Computed values

With r²SCAN ΔSCF on r²SCAN+rVV10 geometries, we obtain for an S atom (bonded to O of the surface) of adsorbed atomic S on amorphous HfO2 with 6.7 OH per nm² (coverage 0.84 per nm²) (remark: not checked against measurements; one small patch, and a learned potential made the glass; a bond of the surface opens) a core-level S 2p3/2 binding-energy shift (relative to S bonded to 2 H in gaseous H2S) of -2.95 eV, an initial-state part of the S 2p3/2 shift (relative to S bonded to 2 H in gaseous H2S) of -0.34 eV and a final-state (screening) part of the S 2p3/2 shift (relative to S bonded to 2 H in gaseous H2S) of -2.61 eV.

With GGA-PBEsol, we obtain for a periodic (111) heterostructure of alternating SrTiO3 and BaZrO3 perovskite layers (2 and 2 cation planes in turn, stress-free, space group P1, pseudocubic axes a ≤ b ≤ c, single domain at 0 K and fixed strain) (remark: the same calculation in r2SCAN+rVV10 missed its lab check; functionals disagree on how polar it is; the cell is polar, so this may be a frozen ferroelectric's response; omits the quantum motion that keeps real SrTiO3 non-polar) a lowest principal static permittivity of 117, a middle principal static permittivity of 353 and a highest principal static permittivity of 418.